Computed values

1. IrPtSi2 (Pmn21), (100) surface, 5.3 Å film: r2SCAN workfunction 4.9 eV